Computed values

Within r2SCAN+rVV10, Sr-doped wurtzite ZnO with Sr on 16.7% of cation sites (σ = 0, Zn₄₀Sr₈O₄₈ SQS (one configuration), homogeneous P reversal, wurtzite → h-BN-like → inverted wurtzite) is found to have a mean travel of the anions relative to the cations of 1.207 Å and an effective charge of an anion over its travel of -2.01 e. Within r2SCAN+rVV10, Ca-doped polar orthorhombic (Pca2_1) Hf₀.₅Zr₀.₅O₂ with Ca on 3.12% of cation sites, compensating vacancies on 1.56% and uncompensated vacancies on 1.56% of the O sites (unstressed, one Zr₁₆Hf₁₅CaO₆₂ SQS, uniform polarization inversion, SA-type oxygen displacement across the cation planes, Pbcm structure on the path) is found to have a mean travel of the anions relative to the cations of 0.716 Å and an effective charge of an anion over its travel of -2.01 e. Within r2SCAN+rVV10, Ga/F co-substituted polar orthorhombic ZrO₂, Ga at 6.25% of the cation sublattice and F at 3.12% of the anion sublattice (no applied stress, one quasirandom Zr₃₀Ga₂O₆₂F₂ supercell, single-domain homogeneous reversal by way of the T phase (P4_2/nmc)) is found to have a mean travel of the anions relative to the cations of 0.501 Å and an effective charge of an anion over its travel of -1.89 e. ZrO₂:Si (polar orthorhombic, Pca2_1) with Si on 3.12% of cation sites and 1.56% of O sites vacant, the vacancies uncompensated (zero stress, single Zr₃₁SiO₆₃ SQS cell, homogeneous polarization switching with polar and spacer layers interchanged) was studied in r2SCAN+rVV10, where its mean travel of the anions relative to the cations equals 0.522 Å and its effective charge of an anion over its travel equals -1.98 e. polar Pca2₁ HfO₂ with cation-site fractions of 6.25% Sc and 6.25% Nb (no applied stress, one quasirandom Hf₂₈Sc₂Nb₂O₆₄ supercell, single-domain homogeneous reversal by way of the T phase (P4_2/nmc)) was studied in r2SCAN+rVV10, where its mean travel of the anions relative to the cations equals 0.572 Å and its effective charge of an anion over its travel equals -1.96 e. HfO₂ in space group Pca2₁ (No. 29) ((101) film, 0% biaxial strain, homogeneous switching via the tetragonal phase) was studied in r2SCAN+rVV10, where its mean travel of the anions relative to the cations equals 0.572 Å and its effective charge of an anion over its travel equals -1.95 e. polar orthorhombic HfO₂ (space group 29) with cation-site Ca at 3.12% and compensating O vacancies on 1.56% of the O sublattice ((111) thin film, in-plane biaxial strain -1%, one Hf₃₁CaO₆₃ quasirandom supercell, homogeneous ferroelectric switching along the Pbcm path in which O²⁻ penetrates the cation planes) was studied in r2SCAN+rVV10, where its mean travel of the anions relative to the cations equals 0.675 Å and its effective charge of an anion over its travel equals -2.02 e. Within r2SCAN+rVV10, polar orthorhombic Hf₀.₅Zr₀.₅O₂ (space group 29) with cation-site La at 6.25% and compensating O vacancies on 1.56% of the O sublattice ((001) thin film, in-plane biaxial strain +1%, one Hf₁₅Zr₁₅La₂O₆₃ quasirandom supercell, homogeneous ferroelectric switching with the path passing through the tetragonal polymorph) (remark: the tetragonal structure is no minimum here, so the path may pass by others) is found to have a mean travel of the anions relative to the cations of 0.499 Å and an effective charge of an anion over its travel of -1.92 e. La-doped wurtzite Al₀.₆₇Sc₀.₃₃N with La on 8.33% of cation sites (Al₂₈Sc₁₆La₄N₄₈ SQS (one configuration), (0001) film strained biaxially by +2%, homogeneous +P to -P or reverse switching through the layered hexagonal structure) was studied in r2SCAN+rVV10, where its mean travel of the anions relative to the cations equals 0.928 Å and its effective charge of an anion over its travel equals -3.07 e. Within r2SCAN+rVV10, polar orthorhombic HfO₂ (space group 29) with cation-site Sr at 3.12% and compensating O vacancies on 1.56% of the O sublattice ((001) thin film, in-plane biaxial strain +1%, one Hf₃₁SrO₆₃ quasirandom supercell, homogeneous ferroelectric switching with the path passing through the tetragonal polymorph) (remark: the tetragonal structure is no minimum here, so the path may pass by others) is found to have a mean travel of the anions relative to the cations of 0.517 Å and an effective charge of an anion over its travel of -1.91 e. Within r2SCAN+rVV10, polar orthorhombic Hf₀.₅Zr₀.₅O₂ (space group 29) with cation-site Y at 6.25% and compensating O vacancies on 1.56% of the O sublattice ((111) thin film, in-plane biaxial strain +1%, one Hf₁₅Zr₁₅Y₂O₆₃ quasirandom supercell, homogeneous ferroelectric switching along the Pbcm path in which O²⁻ penetrates the cation planes) is found to have a mean travel of the anions relative to the cations of 0.729 Å and an effective charge of an anion over its travel of -2.02 e. Within r2SCAN+rVV10, polar orthorhombic (Pca21) HfO2 with Si on 6.25% of the cation sites ((001) film at 0% biaxial strain, one quasi-random Hf30Si2O64 cell, uniform polarization reversal with oxygen crossing the cation planes, through Pbcm) is found to have a mean travel of the anions relative to the cations of 0.815 Å and an effective charge of an anion over its travel of -2.05 e. Ca-doped polar orthorhombic (Pca2_1) HfO₂ with Ca on 3.12% of cation sites, compensating vacancies on 1.56% and uncompensated vacancies on 1.56% of the O sites (no applied stress, one quasirandom Hf₃₁CaO₆₂ supercell, single-domain homogeneous reversal by way of the T phase (P4_2/nmc)) was studied in r2SCAN+rVV10, where its mean travel of the anions relative to the cations equals 0.545 Å and its effective charge of an anion over its travel equals -1.94 e. Within r2SCAN+rVV10, Pca21-phase HfO₂ in which Zr fills adjacent cation planes normal to b in turn, on 25% of the cation sites (Pbcm-mediated uniform switching, O displaced through the metal planes, Hf₂₄Zr₈O₆₄ supercell, no external stress) is found to have a mean travel of the anions relative to the cations of 0.690 Å and an effective charge of an anion over its travel of -2.04 e. Within r2SCAN+rVV10, polar orthorhombic Hf₀.₅Zr₀.₅O₂ (space group 29) with cation-site Ca at 3.12% and compensating O vacancies on 1.56% of the O sublattice ((001)-oriented film at +3% epitaxial strain, biaxial, one Zr₁₆Hf₁₅CaO₆₃ special quasirandom structure, uniform switching in which polar layers become spacers and vice versa) is found to have a mean travel of the anions relative to the cations of 0.457 Å and an effective charge of an anion over its travel of -1.83 e. Al/F co-substituted polar orthorhombic ZrO₂, Al at 12.5% of the cation sublattice and F at 6.25% of the anion sublattice (no applied stress, one quasirandom Zr₂₈Al₄O₆₀F₄ supercell, single-domain homogeneous reversal by way of the T phase (P4_2/nmc)) was studied in r2SCAN+rVV10 (remark: the polar phase is strongly distorted; a more distorted form of the stress-free polar phase is lower), where its mean travel of the anions relative to the cations equals 0.311 Å and its effective charge of an anion over its travel equals -1.83 e. wurtzite AlN with Mg on 16.7% of the cation sites and Zr on 16.7% of the cation sites (stress-free, one quasi-random Al32Mg8Zr8N48 cell, uniform polarization reversal through the layered hexagonal structure) was studied in r2SCAN+rVV10, where its mean travel of the anions relative to the cations equals 1.100 Å and its effective charge of an anion over its travel equals -2.99 e. Within r2SCAN+rVV10, Gd/F co-substituted polar orthorhombic ZrO₂, Gd at 3.12% of the cation sublattice and F at 1.56% of the anion sublattice (no applied stress, one quasirandom Zr₃₁GdO₆₃F supercell, single-domain homogeneous reversal by way of the T phase (P4_2/nmc)) is found to have a mean travel of the anions relative to the cations of 0.570 Å and an effective charge of an anion over its travel of -1.93 e. polar orthorhombic (Pca21) Hf0.5Zr0.5O2 ((001) film at 0% biaxial strain, one quasi-random Hf16Zr16O64 cell, uniform polarization reversal through the tetragonal structure) was studied in r2SCAN+rVV10, where its mean travel of the anions relative to the cations equals 0.574 Å and its effective charge of an anion over its travel equals -1.96 e. Within r2SCAN+rVV10, polar orthorhombic Hf₀.₅Zr₀.₅O₂ (space group 29) with cation-site Fe at 18.8% and compensating O vacancies on 4.69% of the O sublattice (zero stress, single Hf₁₃Zr₁₃Fe₆O₆₁ SQS cell, homogeneous polarization switching with polar and spacer layers interchanged) (remark: includes an atom's hop to another site; an electronic state is unsure) is found to have a mean travel of the anions relative to the cations of 0.454 Å and an effective charge of an anion over its travel of -1.98 e. Within r2SCAN+rVV10, ZrO₂ in the polar orthorhombic Pca2_1 structure with Al replacing 6.25% and Ce replacing 3.12% of the cations, charge-balanced by vacancies on 1.56% of the O sites (unstressed, one Zr₂₉Al₂CeO₆₃ SQS, uniform polarization inversion, SA-type oxygen displacement across the cation planes, Pbcm structure on the path) is found to have a mean travel of the anions relative to the cations of 0.818 Å and an effective charge of an anion over its travel of -2.03 e. Within r2SCAN+rVV10, polar orthorhombic HfO₂ (space group 29) with cation-site Dy at 6.25% and compensating O vacancies on 1.56% of the O sublattice (zero stress, single Hf₃₀Dy₂O₆₃ SQS cell, homogeneous polarization switching with polar and spacer layers interchanged) is found to have a mean travel of the anions relative to the cations of 0.541 Å and an effective charge of an anion over its travel of -1.94 e. Within r2SCAN+rVV10, polar orthorhombic Hf₀.₅Zr₀.₅O₂ (space group 29) with cation-site Al at 6.25% and compensating O vacancies on 1.56% of the O sublattice ((001) thin film, in-plane biaxial strain 0%, one Hf₁₅Zr₁₅Al₂O₆₃ quasirandom supercell, homogeneous ferroelectric switching along the Pbcm path in which O²⁻ penetrates the cation planes) is found to have a mean travel of the anions relative to the cations of 0.758 Å and an effective charge of an anion over its travel of -2.02 e. Within r2SCAN+rVV10, polar orthorhombic (Pca21) ZrO2 with Ti on 6.25% of the cation sites ((111) film at -3% biaxial strain, one quasi-random Zr30Ti2O64 cell, uniform polarization reversal with the polar and spacer layers swapping roles) is found to have a mean travel of the anions relative to the cations of 0.629 Å and an effective charge of an anion over its travel of -1.98 e.